| Crystal | Space group | Functional | Remark | Result |
|---|---|---|---|---|
| CsCl-type plutonium monotelluride | - | HSE06 hybrid DFT | doubtful | speed of sound (longitudinal, polycrystalline) 2.193 km s⁻¹; transverse sound velocity vt of the polycrystalline aggregate 1.012 km s⁻¹; ΘD (elastic) 110.8 K |
| GaAlTe₂ | P6̄m2 | rev-vdW-DF2 | - | incompressibility 24 GPa |
| Ba3Sb2P | P-62m | TM | - | mean atomic volume 38.7 A^3/atom |
| TaMoCo₃Cu | R3m | r²SCAN+rVV10 | - | formation enthalpy 0.00 eV atom⁻¹ |